{"compound": "interstitially F-doped Σ5 (310)[001] symmetric tilt GB in CsCl-type RuAl", "system": "1.18 solute atoms per nm²", "method": "RPBE", "remark": "not checked against measurements", "most-stable-site segregation energy, bulk RuAl same-site reference, negative when bound [eV]": -2.63}
{"compound": "B3Nb2", "space_group": "#63", "method": "RPBE//rev-vdW-DF2", "remark": "not checked against measurements", "free energy of formation at 200 °C from harmonic phonons [eV atom⁻¹]": -0.765, "free energy of formation at 300 °C from harmonic phonons [eV atom⁻¹]": -0.762, "free energy of formation at 400 °C from harmonic phonons [eV atom⁻¹]": -0.759}
{"compound": "adsorbed SiF on Ni–Si-terminated NiSi(010) (lattice constants ordered b < a < c)", "method": "r2SCAN+rVV10//rev-vdW-DF2", "remark": "the same calculation in rev-vdW-DF2 missed its lab check", "ΔEf (vs. HF(g), SiH4(g), H2(g)) [eV]": -2.20}
{"compound": "gas-phase dissociative electron attachment e⁻ + InMe2(iBu) → InMe2⁻ + iBu", "method": "PBE0-D3(BJ)//ωB97X-D3(BJ)", "remark": "not checked against measurements", "reaction threshold energy from thermochemistry at 0 K [eV]": 1.30}
{"compound": "SiO2 (amorphous, Si:OH = 6:1, model formula Si36O75H6)", "system": "one Ar atom, at one cell's lowest site, centred 3.19 Å from the nearest atom of the undisturbed glass, closest contact Ar to O 3.23 Å", "method": "PBE0-D3(BJ) on r2SCAN+rVV10 geometries", "remark": "not checked against measurements; the glass is a bond-switching model", "solution energy (relative to the free gas, negative if bound) [eV]": -0.17}
{"compound": "oxidative attack of H2O2 on the Ge–Si bond of the Ge(SiH3)F2–SiH3 cluster model of SiGe in water", "system": "3 further explicit waters, etchant at 1 mol/L, multistep oxidation", "method": "PBE0-D3(BJ)/SMD//B3LYP-D4", "remark": "this method missed its lab check; a structure keeps a stray imaginary mode", "free energy of the product complex with respect to the isolated reactants at 25 °C [kJ/mol]": -411.0}
{"compound": "the reaction HF* → F* + H* on Al-terminated θ-CuAl2(001) precovered with 10.9 F per nm²", "system": "1.46 nm² cell", "method": "rev-vdW-DF2", "remark": "this method missed its lab check on clean surfaces' barriers; the layer has a lower arrangement that the search missed; the barrier may be too high, as the path starts above the reactants' lowest state; the surface itself rearranges; counts from the reactant's rearranged layer; the top may be too high, as its layer is in a higher form than the reactant's; the search may have missed a lower arrangement of the layer; may include a further rebuilding of the surface; the saddle is mainly another motion than the bond's breaking; the clean surface's value is doubtful", "transition-state energy relative to that on the clean surface, both referenced to the gas phase [eV]": 0.21}
{"compound": "freestanding rutile-type GeO2 (P42/mnm) nanosheet with (110) faces and a thickness of 4 cation layers", "system": "in-plane lattice relaxed, with areas as cut, bare", "method": "r2SCAN+rVV10", "remark": "not checked against measurements", "surface energy per unit area (mean of both faces) [J/m²]": 1.4, "formation energy from the bulk rutile polymorph (P42/mnm) [meV per cation]": 385.0, "magnitude of the vacuum potential step across the slab [eV]": 0.00}